DFT results

- gas-phase dissociation WMe3 → WMe2 + CH3: B2GP-PLYP-D3(BJ)//ωB97X-D3(BJ) (remark: not checked against measurements) bond dissociation energy at 0 K 3.00 eV